r2SCAN+rVV10 gives orthorhombic SnBrCl (Pnma, #62) a calculated Kane energy EP of the lowest direct interband transition of 0.15 eV. DFT-r2SCAN gives SbTeI (C2/m) a calculated Kane energy EP of the lowest direct interband transition of 1.23 eV. DFT-r2SCAN predicts that orthorhombic NaCuO2 (Cmcm, #63) has a calculated Kane energy EP of the lowest direct interband transition of 0.00 eV. r2SCAN+D4 gives α-TiNBr (Pmmn, #59) a calculated Kane energy EP of the lowest direct interband transition of 1.42 eV. DFT-r2SCAN predicts that Ba2SrNbO5(OH) (P1) (gap: HSE06, wavelength: 1064, thickness: 500) has a calculated Kane energy EP of the lowest direct interband transition of 0.00 eV. r2SCAN+rVV10 predicts that monoclinic NbSe2Br2 (C2/m, #12) has a calculated Kane energy EP of the lowest direct interband transition of 0.05 eV. r2SCAN+rVV10 gives monoclinic CuMgBO3 (P21/m, #11) a calculated Kane energy EP of the lowest direct interband transition of 0.00 eV. r2SCAN+rVV10 predicts that Li2CuVS4 (P-42m) has a calculated Kane energy EP of the lowest direct interband transition of 0.01 eV.